{"compound": "W2RhIr2B5", "space_group": "Imm2, orthorhombic", "method": "r2SCAN meta-GGA", "formation energy [eV per atom]": -0.38}
{"compound": "Co4NiPt", "space_group": "P-6", "system": "transition: Curie", "method": "PBE force theorem, Monte Carlo", "magnetic ordering temperature T_C (force theorem) [K]": 1329}
{"compound": "SnP7", "space_group": "R-3, rhombohedral", "method": "r2SCAN meta-GGA", "calculated energy gap [eV]": 1.82}
{"compound": "YZrN2", "space_group": "R-3m, rhombohedral", "method": "r2SCAN meta-GGA", "formation energy [eV per atom]": -1.97}
{"compound": "RhSbSe", "space_group": "P213, cubic", "method": "r2SCAN meta-GGA", "calculated energy gap [eV]": 0.88}
{"compound": "BaZrF6", "space_group": "R-3, rhombohedral", "method": "GGA-PBE", "D_calc [g cm⁻³]": 4.43, "energy relative to the most stable decomposition products [meV atom⁻¹]": 26, "cohesive energy (E_coh) [eV per atom]": 5.70}
{"compound": "Ta2NiB2Se", "space_group": "Pmmn, orthorhombic", "method": "r2SCAN+rVV10", "formation energy [eV per atom]": -0.59}
{"compound": "LuNi2Si", "space_group": "Cmcm, orthorhombic", "method": "r2SCAN meta-GGA", "formation energy [eV per atom]": -0.70}
{"compound": "Be11C4N2", "space_group": "Amm2, orthorhombic", "method": "HSE06 hybrid DFT", "calculated min. direct gap [eV]": 2.16}
{"compound": "Rb3Mo7S14F3", "space_group": "P-1, triclinic", "method": "r2SCAN+rVV10", "B_0 [GPa]": 40}
{"compound": "GdRe4GeSi", "space_group": "Amm2", "method": "r2SCAN meta-GGA", "formation energy [eV per atom]": -0.39}
{"compound": "Li2ZnSiS4", "space_group": "I-42m, tetragonal", "method": "r2SCAN meta-GGA", "calculated min. direct gap [eV]": 3.37}
{"compound": "NiCoO3", "space_group": "R-3m, rhombohedral", "method": "r2SCAN meta-GGA", "maximum local magnetic moment [μ_B]": 1.57, "J_s [T]": 0.00, "lowest energy among non-FM spin configurations, referenced to FM [meV per magnetic atom]": -5}
{"compound": "GdS2", "space_group": "P21/c, monoclinic", "method": "GGA-PBE", "average volume per atom [Å³ per atom]": 20.8}
{"compound": "KNaCl2", "space_group": "I41/amd", "method": "DD-RSH-CAM", "calculated energy gap [eV]": 8.98}
{"compound": "NpMn2Si2", "space_group": "Immm, orthorhombic", "method": "r2SCAN meta-GGA", "formation energy [eV per atom]": -0.54}
{"compound": "Ti2Ni", "space_group": "Fddd", "method": "GGA-PBE", "modulus of elasticity in shear [GPa]": 17.8, "Young's modulus (Y) [GPa]": 51}
{"compound": "Re2Be", "space_group": "I4/mmm, tetragonal", "method": "GGA-PBE", "net magnetization [μ_B/atom]": 0.00}
{"compound": "NaEuTi2O6", "space_group": "P1, triclinic", "method": "r2SCAN meta-GGA", "maximum local magnetic moment [μ_B]": 5.94, "J_s [T]": 0.58, "lowest energy among non-FM spin configurations, referenced to FM [meV per magnetic atom]": 5}
{"compound": "KGaF4", "space_group": "P-6, hexagonal", "method": "r2SCAN meta-GGA", "formation energy [eV per atom]": -2.99}
{"compound": "LiCaAs", "space_group": "Pnma", "method": "GGA-PBE", "net magnetization [μ_B/atom]": 0.00}
{"compound": "LiHo(CN2)2", "space_group": "C2/m", "method": "r2SCAN+rVV10", "B_0 [GPa]": 65}
{"compound": "Pb2VTcO6", "space_group": "C2/m, monoclinic", "method": "r2SCAN+U", "average volume per atom [Å³ per atom]": 12.2}
{"compound": "Sc2Ni6B", "space_group": "P4/mmm, tetragonal", "method": "r2SCAN meta-GGA", "D_calc [g cm⁻³]": 7.06, "energy relative to the most stable decomposition products [meV atom⁻¹]": 29, "cohesive energy (E_coh) [eV per atom]": 5.14, "electronic DOS g(E_F) [per eV per atom]": 0.78}
{"compound": "AuPO4", "space_group": "C2/c, monoclinic", "method": "HSE06 hybrid DFT", "net magnetization [μ_B/atom]": 0.00}
{"compound": "Ge2AsNCl2", "space_group": "Pc, monoclinic", "method": "rev-vdW-DF2", "D_calc [g cm⁻³]": 3.52}
{"compound": "LaWRu4Ge3", "space_group": "I4mm, tetragonal", "method": "r2SCAN meta-GGA", "B_0 [GPa]": 173}
{"compound": "Tl2Mg(CO3)2", "space_group": "R-3m, rhombohedral", "method": "r2SCAN+rVV10", "net magnetization [μ_B/atom]": 0.00}
{"compound": "Pt2SBr2", "space_group": "I-4m2", "method": "HSE06+D3", "calculated energy gap [eV]": 0.00}
{"compound": "NaBa2LuO2(O2)2", "space_group": "C2, monoclinic", "method": "r2SCAN meta-GGA", "D_calc [g cm⁻³]": 6.09, "energy relative to the most stable decomposition products [meV atom⁻¹]": 119, "cohesive energy (E_coh) [eV per atom]": 5.01}
{"compound": "CsThPaSe5", "space_group": "Amm2, orthorhombic", "method": "r2SCAN+rVV10", "average volume per atom [Å³ per atom]": 34.4}
{"compound": "RbCuZrS3", "space_group": "Cmmm", "method": "r2SCAN+rVV10", "formation energy [eV per atom]": -1.50}